K$_3$Ti$_2$O$_4$F$_3$ in Fmm2 by r²SCAN+rVV10 -> frequency of the softest optical mode at the Brillouin-zone center 82 cm-1, frequency of the highest optical mode at the Γ point (LO–TO splitting included) 819 cm-1
BaSb$_2$Te$_2$S$_2$ in P2$_1$/m by HSE -> calculated energy band gap 0.34 eV
Bi3Ti3KTe in Fmmm by r²SCAN -> crystallographic density D$_x$ 7.40 g/cm^3, decomposition energy (negative if stable) 37 meV per atom, cohesive energy 3.48 eV per atom, DOS(E$_F$) 0.38 per eV per atom
monoclinic K$_2$SnBr$_6$ by r²SCAN+rVV10 -> net spin moment 0.00 Bohr magnetons per atom
Li$_2$RhAs in F$\bar{4}$3m by r²SCAN -> mean absorption cross section per unit volume of a small sphere in water at wavelengths from 700 to 1350 nm 8.1 μm² per μm³, mean absorption cross section per unit volume of a small sphere in water at wavelengths from 400 to 700 nm 43.8 μm² per μm³
Pb$_2$(BO$_3$)(NO$_3$) in P3 by r²SCAN+rVV10 -> average volume per atom 15.0 A^3/atom
CsMoN2 in Fd-3m by r²SCAN -> crystallographic density D$_x$ 5.19 g/cm^3, decomposition energy (negative if stable) 9 meV per atom, cohesive energy 4.55 eV per atom, DOS(E$_F$) 0.34 per eV per atom
CaNi$_2$B$_2$N in I4/mmm by GGA-PBEsol -> resistivity of a square wire of width 8 nm at 300 K 34.5 μΩ cm